At the r²SCAN+rVV10 level, the band of the bend of OH bonded to Hf (mixed with the torsion of OH bonded to Si; one mode per cell) at the reacting site after the step Hf-O-H* + AlMe3 → Hf-O-AlMe2* + CH4 (earlier: HfCl4 binds at O-H and loses Cl as HCl, then H2O replaces the grafted group's Cl with OH, releasing HCl (three times)) on alpha-cristobalite SiO2 (101) surface carrying 4.9 × 10¹⁴ single silanols/cm² (cell covering 1.6 square nanometres) (remark: not checked against measurements; the product may have lower forms; less sure, as it couples to atoms that were held) shows an IR intensity per cell from the dynamic dipole normal to the surface of 6.2 km/mol.